## ZrHg2Sb in No. 119
LDA results
density of states within about 0.2 eV of the Fermi level: 0.524 states/eV per atom
mean Fermi velocity: 4.419 10⁵ m/s

## In2AlN2As in No. 156, -1% biaxial strain in the (0001) plane
GAM results
calculated band gap: 0.0 eV

## V4GaGe in No. 123
r2SCAN results
volume: 14 Å³ per atom

## ZnAl2O4 spinel, +4.5% shear strain between [001] and [110]
QSGW results
calculated smallest direct gap: 7.763 eV

## LiNbO3-type MgTiO3 in No. 161, +2.25% uniaxial strain along [1-100]
HSE06 results
lattice constant a: 5.135 Å
lattice constant c: 13.64 Å
density: 3.903 g/cm³
mean distance to the nearest neighbour: 1.881 Å
shortest distance from Mg to its first shell of neighbours: 2.039 Å
longest distance from Mg to its first shell of neighbours: 2.169 Å
expt.: MgTiO3 (LiNbO3-type, R3c): a = 5.077, c = 13.716 Å (quenched from 21 GPa and 1600 °C, measured at ambient pressure, powder X-ray diffraction); unstrained MgTiO3 (R-3): density 4 g/cm³

## RuIrNi4Si6 in No. 25
HISS+SOC results
volume: 12 Å³ per atom

## NbZrSTe3 in P3m1
optB88-vdW results
remark: doubtful: it includes the strain energy of another functional's geometry
formation energy: -0.8 eV per atom

## fcc Ta
WC results
density of states within about 0.2 eV of the Fermi level: 1.238 states/eV per atom
mean Fermi velocity: 5.564 10⁵ m/s

## ZnSn3O4 in No. 99
rev-vdW-DF2 results
density: 5.700 g/cm³
mean distance to the nearest neighbour: 2.157 Å
lattice constant a: 3.869 Å
lattice constant c: 9.450 Å
mean distance from the Zn site to its 4 nearest neighbours: 2.007 Å

## Fe5Sn in No. 164, -3% biaxial strain in the (0001) plane
PBEsol results
lattice constant a: 3.962 Å
lattice constant c: 5.291 Å
density: 9.185 g/cm³
mean distance to the nearest neighbour: 2.420 Å
shortest distance from Fe to its first shell of neighbours: 2.382 Å
longest distance from Fe to its first shell of neighbours: 2.903 Å

## Ag3Cu5 in No. 10
HSE06 results
calculated band gap: 0.0 eV

## YCoNiAs2 in No. 129
PBEsol results
formation energy: -0.8 eV per atom

## NbPt in No. 166
PET-OMAD-S (machine-learned potential) results
lowest optical phonon at the zone centre (negative if imaginary): 103.5 cm⁻¹

## Hf5MoRu4 in No. 123
r2SCAN results
elastic constant C33: 365.9 GPa
elastic constant C44: 83.79 GPa
Poisson's ratio (Hill average): 0.290
longitudinal speed of sound in a polycrystal: 4.933 km/s
transverse speed of sound in a polycrystal: 2.682 km/s
elastic Debye temperature: 345.7 K

## Sn4Zn3PbSe2Te6 in No. 6
PBEsol results
formation energy: -0.3 eV per atom

## V6Ga2C in No. 139, +1.5% biaxial strain in the (100) plane
r2SCAN results
remark: doubtful: the cells may differ in a second way, such as a distortion that only some of them made, so their differences needn't come from the stated change
density of states within about 0.2 eV of the Fermi level: 0.628 states/eV per atom
energy relative to the unstrained cell: -1.957 meV/atom
mean in-plane stress, positive in tension: 0.860 GPa